[r2SCAN+rVV10] Si0.5Ge0.5(100)-(2×1), with one H on each dimer atom, etch step (*Ge)2(*SiH)Ge• + CH3F(g) → (*Ge)2(*SiH)GeF + CH3(g) (the dangling bond taking F from CH3F), 1.22 nm² cell (remark: one random arrangement of the alloy): length of the new Ge-F bond in the product = 1.77 Å